DFT results

When a neutral Ru vacancy (next to 12 Mn, 3 Nb and 1 Ru) in NbMn8Ru3 (space group P3m1) (36-atom cell, from the pure elements) is calculated with r²SCAN+rVV10, the ΔEf is 3.8 eV.
We ran MACE-MPA-0+D3(BJ) (machine-learned potential) on benitoite-type BaSi₄O₉ and found that its enthalpy of formation is -3.1 eV atom⁻¹.
We ran r²SCAN+rVV10 on the (101) surface of BaBe₂N₂ (space group I4/mcm, #140) (4.7 Å film) and found that its ionization potential (IP) is 2.9 eV.
When Cu₄Zn₂Sn₂TeS₅Se₂ (space group P1, #1) (far pair) is calculated with MACE-MPA-0+D3(BJ) (machine-learned potential), the pair interaction energy E_int (negative values indicate attraction) is -0.102 eV.
We ran HSE06 hybrid DFT on the (110) surface of FeIr₂Rh (space group Pmm2, #25) (4.3 Å film) (remark: not the ground state) and found that its electronic density of states near the Fermi level (within about 0.2 eV) is 0.563 states/eV per atom, its spin polarisation near the Fermi level is -6.44 % and its maximum local spin moment is 3.614 μB.
We ran OFR2 on Pt substituting for Au in TiAu2Al (space group Fm-3m) (1 in 16) (remark: doubtful: it includes the strain energy of another functional's geometry) and found that its substitution energy is -1.1 eV.
We ran DFT (PBEsol) on the (11-20) surface of Pd8AuSn6 (space group R-3) (7.8 Å film) and found that its specific surface energy is 1.3 J/m².
When the neutral tantalum vacancy (V_Ta) (site 1 of 3) in Ta₃Mo₃C₄ (space group P4mm, #99) (40-atom cell) is calculated with HSE06 hybrid DFT, the electronic density of states near the Fermi level (within about 0.4 eV) is 0.348 states/eV per atom.